Calculated properties

When Lu2OSe2 (P21/c) is calculated with r2SCAN+rVV10, the formation energy is -2.71 eV per atom.
We ran DFT-r2SCAN on tetragonal Hf2TaW2C5 (I4/mmm) and found that its density is 14.23 g/cm³, its energy above competing phases is 212 meV/atom, its cohesive energy is 7.92 eV/atom and its states at Fermi level is 0.34 per eV per atom.
We ran r2SCAN+U, with Eu²⁺ and U = 5 eV on orthorhombic Eu2RhPd (Pmma) and found that its position of the lowest empty 4f level by r2SCAN+U is 9.1 eV and its position of the highest filled 4f level by r2SCAN+U is -1.1 eV.
When monoclinic V2O3H(OH)2 (C2/m) is calculated with DFT-r2SCAN, the largest atomic moment is 1.13 μB, the magnetisation is 0.41 T, the size of the spin polarisation at Fermi level is 100 % and the lead of parallel spins over the best other order is 5 meV per magnetic atom.